{"formula": "W", "sg": "Pm-3n", "case": "Li_i migration", "xc": "RPBE on r2SCAN geometries", "remark": "not checked against measurements", "formation energy of the highest transition state for Li migration, referenced to bulk Li [eV]": 5.50}
{"formula": "ZrB2", "sg": "P6/mmm", "case": "Be_i migration", "xc": "r2SCAN meta-GGA", "remark": "not checked against measurements; may not be converged with the cell's size", "formation energy of the highest transition state for Be migration, referenced to bulk Be [eV]": 7.30}